First-principles data

## zinc-blende SiC, defect pair of carbon on the silicon site and an aluminum dopant on a silicon site, 3C polytype, charge 0, spin 1/2, about Cs symmetry, nucleus: C with 4 C at 1.59 to 1.69 Å, part of the defect, 1.59 Å from the atom with the most spin
r2SCAN on HSE06 geometries results
net spin on the atom (in its Voronoi cell): -0.004 electrons

## Si, defect pair of a nickel interstitial and substitutional gallium, charge 0, spin 1/2, about Cs symmetry, nucleus: Si with 4 Si at 2.36 Å, 5.88 Å from the atom with the most spin, mean of 2 alike
DD-PBE0 on HSE06 geometries results
net spin on the atom (in its Voronoi cell): 0.018 electrons

## hexagonal La₂O₃ [P-3m1, #164], defect pair of a nitrogen dopant on an oxygen site and an aluminum dopant on a lanthanum site, charge +2, spin 1/2, on the O site with 4 La at a mean 2.39 Å, about C1 symmetry, nucleus: La with 7 O at 2.32 to 2.78 Å, 3.54 Å from the atom with the most spin
r2SCAN on HSE06 geometries results
net spin on the atom (in its Voronoi cell): 0.004 electrons

## m-HfO₂, defect pair of a sulfur dopant on an oxygen site and a calcium dopant on a hafnium site, charge +1, spin 1/2, on the O site with 3 Hf at a mean 2.08 Å, about C1 symmetry, nucleus: Hf with 6 O at 2.02 to 2.20 Å and 1 S at 2.50 Å, 2.5 Å from the atom with the most spin
r2SCAN on HSE06 geometries results
remark: this charge is never the stable one
net spin on the atom (in its Voronoi cell): -0.001 electrons